Substitutional fluorine on the oxygen site in orthorhombic perovskite CaZrO3 (site 8d at 0.2 0.56 0.7) was studied in r2SCAN with HSE06 band edges (remark: further charges may be stable), where its number of unpaired electrons in the +1 charge state equals 0.00 and its number of unpaired electrons in the 0 charge state equals 1.
Within r2SCAN+rVV10 with HSE06 band edges, a selenium interstitial in Zr2SeS3 (C2/m, No. 12) (remark: further charges may be stable) is found to have a transition level (0/-2) above E_v of 1.14 eV and a transition level (0/-2) below E_c of 0.20 eV.
Within r2SCAN, a pair of Mg_Sn and Sn_Mg antisite defects in orthorhombic MgSnN2 (charge: 0) is found to have a formation energy of a close antisite pair of 1.30 eV.
Within HSE06, Sn on In's site next to a vacancy of O in InGaZnO4 (P2/m) (an ordered alloy) is found to have a defect magnetic moment μ in the q = +3 state of 0 μ_B and a defect magnetic moment μ in the q = +1 state of 0 μ_B.
Co3Sb4O6F6(10-11) (R3, No. 146) (top layer Sb, then O (out of OF) and OF, from the bulk band edges) was studied in HSE06, where its electron affinity equals 2.5 eV.
Within r2SCAN, brookite TiO2(010) (top layer O, then Ti, from the bulk band edges) is found to have an ionisation energy of 8.1 eV. Experiment gives TiO2 (anatase, I41/amd) an ionisation energy of 7.3 eV (valence band maximum relative to vacuum).
Within r2SCAN, LuGa2(001) (Imma, No. 74) (top layer 2 Ga, then Lu) is found to have a shift of the outer Ga atoms toward the vacuum, relative to the slab midplane of -0.07 Å.
A hydrogen interstitial defect in alpha-Ga4GeO8 (C2/m, No. 12) was studied in HSE06, where its transition level (+1/-1) above E_v equals 4.03 eV and its transition level (+1/-1) below E_c equals 0.23 eV.
The (0001) surface of Sr3Mn2O8 (R-3m) (ending in Sr over 3 O, from the bulk band edges) was studied in r2SCAN+U, where its ionisation energy equals 3.8 eV.
Ruddlesden-Popper K3Cu2F7(103) (top layer F, then half a layer of K and CuF) was studied in r2SCAN, where its atom-projected moment m of the Cu atoms closest to the surface equals 0.70 μ_B.
Within r2SCAN, beryllium hopping between interstitial positions in zircon-type ZrSiO4 (doubly positive) is found to have a barrier to migration in the [0 0 1] direction of 0.37 eV and a three-dimensional diffusion barrier (upper limit) of 2.81 eV.
Within HSE06, the (11-20) surface of ZnAlSbTe (R3m) (ending in ZnAlSbTe over ZnAlSbTe, from the bulk band edges) is found to have an electron affinity of 3.3 eV.